DFT results

compound  symmetry  theory  atomic volume [A^3/atom]
Mg6SbP2  Immm  r2SCAN  22.8